Within LDA, sphalerite-type AlN with Lu occupying 41.7% of the cation sublattice (stress-free, one quasi-random Al28Lu20N48 cell) (remark: not checked against measurements) is found to have an energy relative to the wurtzite phase of 101.9 meV per formula unit.
Within r²SCAN, cubic (zinc blende) Al0.75Sc0.25N with 6.25 cation% substitutional Ca and compensating N vacancies (2.08% of N sites) (stress-free, one quasi-random Al33Sc12Ca3N47 cell) (remark: not checked against measurements) is found to have an energy relative to the wurtzite phase of 132.3 meV per formula unit.
AlN:Zn (layered hexagonal, planarity enforced, Zn = 12.5% of cations, compensating V_N = 4.17% of N sites) (stress-free, one quasi-random Al42Zn6N46 cell) was studied in r2SCAN+rVV10 (remark: not checked against measurements), where its energy relative to the wurtzite phase equals 196.4 meV per formula unit.
Within HSE06 on r2SCAN+rVV10 geometries, Al0.67Sc0.33N in the flat-layer P6_3/mmc-type hexagonal structure (planarity imposed), 16.7% of cation sites occupied by Y (stress-free, one quasi-random Al24Sc16Y8N48 cell) (remark: not checked against measurements) is found to have an energy relative to the wurtzite phase of 85.5 meV per formula unit.
layered hexagonal (held flat) ZnO with Cd on 33.3% of the cation sites (stress-free, one quasi-random Zn32Cd16O48 cell) was studied in r²SCAN (remark: not checked against measurements), where its energy relative to the wurtzite phase equals 96.8 meV per formula unit.
Within r2SCAN+rVV10, rock salt AlN with Ge on 18.8% of the cation sites and compensating vacancies on 6.25% of the cation sites (stress-free, one quasi-random Al36Ge9N48 cell) (remark: this method missed its lab check) is found to have an energy relative to the wurtzite phase of 358.7 meV per formula unit.
Within PBEsol, Al0.67Sc0.33N in the flat-layer P6_3/mmc-type hexagonal structure (planarity imposed), 2.08% of cation sites occupied by La (stress-free, one quasi-random Al31Sc16LaN48 cell) (remark: not checked against measurements) is found to have an energy relative to the wurtzite phase of 65.3 meV per formula unit.
Within PBEsol, layered hexagonal AlN alloyed with Mg and Mo (12.5% and 4.17% of the cation sublattice, respectively), flat layers imposed (stress-free, one quasi-random Al40Mg6Mo2N48 cell) (remark: not checked against measurements) is found to have an energy relative to the wurtzite phase of 99.8 meV per formula unit.
zb-GaN:Ca,Zr with Ca on 16.7% and Zr on 16.7% of cation sites (stress-free, one quasi-random Ga32Ca8Zr8N48 cell) was studied in r²SCAN (remark: not checked against measurements; sensitive to the k-mesh or electronic state), where its energy relative to the wurtzite phase equals 49.3 meV per formula unit.
layered hexagonal AlN alloyed with Zn and Si (12.5% and 12.5% of the cation sublattice, respectively), flat layers imposed (stress-free, one quasi-random Al36Zn6Si6N48 cell) was studied in LDA (remark: not checked against measurements), where its energy relative to the wurtzite phase equals 250.3 meV per formula unit.
Within HSE06 on r2SCAN+rVV10 geometries, GaN in the flat-layer P6_3/mmc-type hexagonal structure (planarity imposed), 8.33% of cation sites occupied by Y (stress-free, one quasi-random Ga44Y4N48 cell) (remark: not checked against measurements) is found to have an energy relative to the wurtzite phase of 417.6 meV per formula unit.
B1-phase AlN with Ca occupying 12.5% and Hf occupying 12.5% of cation sites (stress-free, one quasi-random Al36Ca6Hf6N48 cell) was studied in LDA (remark: the same calculation in r2SCAN+rVV10 missed its lab check), where its energy relative to the wurtzite phase equals 138.9 meV per formula unit.
zinc blende Al0.83Sc0.17N with Gd on 16.7% of the cation sites (stress-free, one quasi-random Al32Sc8Gd8N48 cell) was studied in r²SCAN (remark: not checked against measurements), where its energy relative to the wurtzite phase equals 97.8 meV per formula unit.
Within r²SCAN, zinc blende Al0.75Sc0.25N with Gd on 16.7% of the cation sites (stress-free, one quasi-random Al28Sc12Gd8N48 cell) (remark: not checked against measurements) is found to have an energy relative to the wurtzite phase of 114.7 meV per formula unit.
cubic (zinc blende) GaN with 6.25 cation% substitutional Mg and compensating N vacancies (2.08% of N sites) (stress-free, one quasi-random Ga45Mg3N47 cell) was studied in r2SCAN+rVV10 (remark: not checked against measurements), where its energy relative to the wurtzite phase equals 14.7 meV per formula unit.
Within r²SCAN, Al0.83Sc0.17N in the flat-layer P6_3/mmc-type hexagonal structure (planarity imposed), 50% of cation sites occupied by Ga (stress-free, one quasi-random Ga24Al16Sc8N48 cell) (remark: not checked against measurements) is found to have an energy relative to the wurtzite phase of 295.6 meV per formula unit.
Within r2SCAN+rVV10, AlN in the flat-layer P6_3/mmc-type hexagonal structure (planarity imposed), 16.7% of cation sites occupied by B (stress-free, one quasi-random Al40B8N48 cell) (remark: not checked against measurements) is found to have an energy relative to the wurtzite phase of 297.8 meV per formula unit.
Within r2SCAN+rVV10, zb-AlN:Mg,Hf with Mg on 8.33% and Hf on 8.33% of cation sites (stress-free, one quasi-random Al40Mg4Hf4N48 cell) (remark: not checked against measurements) is found to have an energy relative to the wurtzite phase of 54.0 meV per formula unit.
Within PBEsol, AlN in the flat-layer P6_3/mmc-type hexagonal structure (planarity imposed), 16.7% of cation sites occupied by Nd (stress-free, one quasi-random Al40Nd8N48 cell) (remark: not checked against measurements) is found to have an energy relative to the wurtzite phase of 250.6 meV per formula unit.
zinc blende GaN with Zn on 6.25% of the cation sites and compensating vacancies on 2.08% of the N sites (stress-free, one quasi-random Ga45Zn3N47 cell) was studied in r²SCAN (remark: not checked against measurements), where its energy relative to the wurtzite phase equals 1.9 meV per formula unit.
Within r2SCAN+rVV10, rock salt GaN (stress-free) (remark: this method missed its lab check) is found to have an energy relative to the wurtzite phase of 891.3 meV per formula unit.
zinc blende Al0.67Sc0.33N with Y on 4.17% of the cation sites (stress-free, one quasi-random Al30Sc16Y2N48 cell) was studied in r²SCAN (remark: not checked against measurements), where its energy relative to the wurtzite phase equals 121.7 meV per formula unit.